With r2SCAN+D4, we obtain for LiBiTe2 (space group Cm, no. 8) a net spin moment of 0.00 μ_B/atom. With r2SCAN+rVV10, we obtain for ThCuSi (space group P63/mmc) a net spin moment of 0.16 μ_B/atom. Calculations on NiAlSi (space group Pnma) with DFT (r2SCAN) yield a net spin moment of 0.00 μ_B/atom. With DFT (LDA), we obtain for Rb2K(TeO3)F (space group Cm, no. 8) a net spin moment of 0.00 μ_B/atom. With DFT (r2SCAN), we obtain for PaO (space group Pm-3m) (remark: the magnetic order is undecided) a net spin moment of 0.35 μ_B/atom. Calculations on Li6NBr3 (space group R-3, no. 148) with HSE06+D3 yield a net spin moment of 0.00 μ_B/atom. Calculations on Mo6Be2C7 (space group R-3m, no. 166) with DFT (r2SCAN) yield a net spin moment of 0.00 μ_B/atom. With DFT (r2SCAN), we obtain for Tl3Pb (space group Pm-3m, no. 221) a net spin moment of 0.00 μ_B/atom. Calculations on RbCu3Cl4 (space group R32) with r2SCAN+rVV10 yield a net spin moment of 0.00 μ_B/atom. Calculations on LiAuI2 (space group C2/c) with r2SCAN+rVV10 yield a net spin moment of 0.00 μ_B/atom. Calculations on Cs2PoBr6 (space group Fm-3m, no. 225) with r2SCAN+rVV10 yield a net spin moment of 0.00 μ_B/atom. Calculations on RbSrBiO3 (space group P63, no. 173) with DFT (r2SCAN) yield a net spin moment of 0.00 μ_B/atom. Calculations on Al2GeI8 (space group C2/m, no. 12) with optB86b-vdW yield a net spin moment of 0.00 μ_B/atom. With DFT-PBE, we obtain for Ca3Au5 (space group P-62m) a net spin moment of 0.00 μ_B/atom. With DFT (r2SCAN), we obtain for SrSnF4 (space group P4/nmm) a net spin moment of 0.00 μ_B/atom. With r2SCAN+rVV10, we obtain for Y4HgTe3 (space group Pm-3m, no. 221) a net spin moment of 0.00 μ_B/atom. With DFT (r2SCAN), we obtain for PaOs2 (space group Fd-3m, no. 227) a net spin moment of 0.00 μ_B/atom. With DFT (r2SCAN), we obtain for NiAs-type TiTe (remark: the magnetic order is undecided) a net spin moment of 0.06 μ_B/atom. With hybrid DFT (HSE06), we obtain for matlockite-type BaIF (space group P4/nmm, no. 129) a net spin moment of 0.00 μ_B/atom. Calculations on Rb5Sb4 (space group C2/m) with r2SCAN+rVV10 yield a net spin moment of 0.00 μ_B/atom. Calculations on Hf4N5 (space group I4/m, no. 87) with DFT-PBE yield a net spin moment of 0.00 μ_B/atom. With r2SCAN+rVV10, we obtain for Sr3Ge2O3Te3 (space group R3m, no. 160) a net spin moment of 0.00 μ_B/atom. With r2SCAN+rVV10, we obtain for Zn3B7O13Cl (space group R3c, no. 161) a net spin moment of 0.00 μ_B/atom. With DFT (r2SCAN), we obtain for Sr2BiNbO6 (space group Pc, no. 7) a net spin moment of 0.00 μ_B/atom.